| Compound | Space group | System | Method | Remark | Isotropic ¹⁰³Rh hyperfine coupling a [MHz] | Anisotropic ¹⁰³Rh hyperfine constant b (A∥ = a + 2b) [MHz] |
|---|---|---|---|---|---|---|
| HZO (HfZrO4) | Pc | Rh-for-Hf substitution (Rh_Hf), polar orthorhombic phase, Hf and Zr in alternate (001) planes, charge +1, spin 1, about C1 symmetry, nucleus: Rh with 6 O at 1.80 to 2.07 Å, part of the defect and with the most spin | PBEsol on HSE06 geometries | transition-metal guests' couplings missed their lab check; the orbital term is left out, and may be large | 22.6 | -9.48 |
| B4 zinc oxide | - | Rh-for-Zn substitution (Rh_Zn), charge +2, spin 1/2, about Cs symmetry, nucleus: Rh with 5 O at 1.89 to 2.05 Å, part of the defect and with the most spin | r2SCAN on HSE06 geometries | transition-metal guests' couplings missed their lab check; the orbital term is left out, and may be large | 45.6 | 21.4 |